{"compound": "SnGe2SiO8", "space_group": "#35", "system": "+1% (001) biaxial strain", "method": "PBE", "distance from oxygen to the furthest atom in its first coordination sphere [angstrom]": 2.303, "out-of-plane strain normal to (001) [%]": -0.576}
{"compound": "KLaTi2O6 (potassium lanthanum titanium oxide)", "space_group": "#38", "system": "+2% (001) biaxial strain", "method": "PBEsol", "distance from oxygen to the furthest atom in its first coordination sphere [angstrom]": 2.047, "out-of-plane strain normal to (001) [%]": -1.249}
{"compound": "Mg4HfSiO8", "space_group": "C2/m", "system": "+2% uniaxial strain along [010]", "method": "PBE", "distance from oxygen to the furthest atom in its first coordination sphere [angstrom]": 2.121, "mean strain normal to the load axis [%]": -0.567}
{"compound": "NbMoO5 (niobium molybdenum oxide)", "space_group": "#38", "system": "2 GPa", "method": "PBE", "distance from oxygen to the furthest atom in its first coordination sphere [angstrom]": 2.089, "relative change in volume ΔV/V0 [%]": -1.101}
{"compound": "Si2GeO6", "space_group": "C2", "system": "+0.8% biaxial strain in the (010) plane", "method": "PBE", "distance from oxygen to the furthest atom in its first coordination sphere [angstrom]": 1.758, "out-of-plane strain normal to (010) [%]": -0.254}
{"compound": "ZrSi3O8", "space_group": "Fmm2", "method": "PBE", "distance from oxygen to the furthest atom in its first coordination sphere [angstrom]": 1.633}
{"compound": "α-Cd3TeO6", "system": "-1% (001) biaxial strain", "method": "PBEsol", "distance from oxygen to the furthest atom in its first coordination sphere [angstrom]": 1.966, "out-of-plane strain normal to (001) [%]": 1.415}
{"compound": "TaY2AsO8", "space_group": "#8", "system": "-2% (100) biaxial strain", "method": "PBE", "distance from oxygen to the furthest atom in its first coordination sphere [angstrom]": 2.307, "out-of-plane strain normal to (100) [%]": 2.485}
{"compound": "ScNbO4", "space_group": "Cmmm", "method": "PBE", "distance from oxygen to the furthest atom in its first coordination sphere [angstrom]": 2.170}
{"compound": "ferroelectric orthorhombic HfO2", "system": "uniaxial strain ∥ [010]: -2.4%", "method": "PBEsol", "distance from oxygen to the furthest atom in its first coordination sphere [angstrom]": 2.217, "mean strain normal to the load axis [%]": 0.689}
{"compound": "Ga3AlO6", "space_group": "Cm", "system": "+0.75% uniaxial strain along [001]", "method": "PBE", "distance from oxygen to the furthest atom in its first coordination sphere [angstrom]": 2.102, "mean strain normal to the load axis [%]": -0.233}
{"compound": "Li3V3NbO8 (lithium vanadium niobium oxide)", "space_group": "#12", "system": "-3% (001) biaxial strain", "method": "PBEsol", "distance from oxygen to the furthest atom in its first coordination sphere [angstrom]": 2.099, "out-of-plane strain normal to (001) [%]": 1.513}
{"compound": "WTi3O8", "space_group": "Cm", "system": "-1.6% biaxial strain in the (001) plane", "method": "LDA", "distance from oxygen to the furthest atom in its first coordination sphere [angstrom]": 2.099, "out-of-plane strain normal to (001) [%]": 1.104}
{"compound": "SnO", "space_group": "Pmn21", "system": "+1.2% biaxial strain in the (010) plane", "method": "rVV10", "distance from oxygen to the furthest atom in its first coordination sphere [angstrom]": 2.193, "out-of-plane strain normal to (010) [%]": -0.628}
{"compound": "AlTaO4 (aluminum tantalum oxide)", "space_group": "#65", "system": "9 GPa", "method": "PBEsol", "distance from oxygen to the furthest atom in its first coordination sphere [angstrom]": 1.972, "relative change in volume ΔV/V0 [%]": -3.609}
{"compound": "NbRu3O8 (niobium ruthenium oxide)", "space_group": "#65", "system": "+2% (100) biaxial strain", "method": "PBE", "distance from oxygen to the furthest atom in its first coordination sphere [angstrom]": 2.071, "out-of-plane strain normal to (100) [%]": -1.041}
{"compound": "SiO2", "space_group": "#63", "system": "-0.5% (100) biaxial strain", "method": "r2SCAN", "distance from oxygen to the furthest atom in its first coordination sphere [angstrom]": 1.614, "out-of-plane strain normal to (100) [%]": 1.411}
{"compound": "HfZr3O8", "space_group": "Pmmm", "system": "at 3 GPa", "method": "PBE", "distance from oxygen to the furthest atom in its first coordination sphere [angstrom]": 2.201, "relative change in volume ΔV/V0 [%]": -1.202}
{"compound": "GeSi3O8", "space_group": "#12", "system": "+2% (100) biaxial strain", "method": "PBEsol", "distance from oxygen to the furthest atom in its first coordination sphere [angstrom]": 1.906, "out-of-plane strain normal to (100) [%]": -1.823}
{"compound": "natrite (Na2CO3)", "system": "+3% (001) biaxial strain", "method": "r2SCAN", "distance from oxygen to the furthest atom in its first coordination sphere [angstrom]": 1.292, "out-of-plane strain normal to (001) [%]": -2.513}
{"compound": "SbP4TaO10", "space_group": "Pc", "system": "-0.5% biaxial strain in the (010) plane", "method": "PBE", "distance from oxygen to the furthest atom in its first coordination sphere [angstrom]": 2.062, "out-of-plane strain normal to (010) [%]": 0.435}
{"compound": "CuWO4 (copper tungsten oxide)", "space_group": "#2", "system": "uniaxial strain ∥ [010]: -0.5%", "method": "PBE", "distance from oxygen to the furthest atom in its first coordination sphere [angstrom]": 2.040, "mean strain normal to the load axis [%]": 0.177}
{"compound": "TiVO4 (titanium vanadium oxide)", "space_group": "#65", "system": "uniaxial strain ∥ [001]: -1%", "method": "PBE", "distance from oxygen to the furthest atom in its first coordination sphere [angstrom]": 2.027, "mean strain normal to the load axis [%]": 0.317}
{"compound": "Pb2ZrTiO6 (lead zirconium titanium oxide)", "space_group": "#25", "system": "+1% (100) biaxial strain", "method": "PBEsol", "distance from oxygen to the furthest atom in its first coordination sphere [angstrom]": 2.120, "out-of-plane strain normal to (100) [%]": -0.761}
{"compound": "SnO2 (tin oxide)", "space_group": "#5", "system": "+2% (001) biaxial strain", "method": "PBEsol", "distance from oxygen to the furthest atom in its first coordination sphere [angstrom]": 1.968, "out-of-plane strain normal to (001) [%]": -2.172}
{"compound": "TaNbO4 (tantalum niobium oxide)", "space_group": "#14", "system": "-1% (010) biaxial strain", "method": "r2SCAN", "distance from oxygen to the furthest atom in its first coordination sphere [angstrom]": 2.094, "out-of-plane strain normal to (010) [%]": 1.188}
{"compound": "AgCdVO4 (silver cadmium vanadium oxide)", "space_group": "#62", "system": "uniaxial strain ∥ [001]: -2.4%", "method": "PBE", "distance from oxygen to the furthest atom in its first coordination sphere [angstrom]": 1.790, "mean strain normal to the load axis [%]": 0.876}
{"compound": "Li3Cu4NbO8", "space_group": "C2/m", "system": "-2.4% uniaxial strain along [001]", "method": "PBEsol", "distance from oxygen to the furthest atom in its first coordination sphere [angstrom]": 2.147, "mean strain normal to the load axis [%]": 0.810}
{"compound": "Si2N2O", "space_group": "Cmc21", "system": "+2.4% biaxial strain in the (010) plane", "method": "PBEsol", "distance from oxygen to the furthest atom in its first coordination sphere [angstrom]": 1.647, "out-of-plane strain normal to (010) [%]": -1.202}
{"compound": "Ba2LaNbO6 (barium lanthanum niobium oxide)", "space_group": "#12", "system": "-3% (001) biaxial strain", "method": "PBEsol", "distance from oxygen to the furthest atom in its first coordination sphere [angstrom]": 1.996, "out-of-plane strain normal to (001) [%]": 3.193}
{"compound": "Ba2TiSnO6 (barium titanium tin oxide)", "space_group": "#38", "system": "uniaxial strain ∥ [001]: +2.4%", "method": "PBEsol", "distance from oxygen to the furthest atom in its first coordination sphere [angstrom]": 2.081, "mean strain normal to the load axis [%]": -0.402}
{"compound": "IrMoO5", "space_group": "Amm2", "system": "+0.8% biaxial strain in the (001) plane", "method": "PBEsol", "distance from oxygen to the furthest atom in its first coordination sphere [angstrom]": 2.044, "out-of-plane strain normal to (001) [%]": -0.341}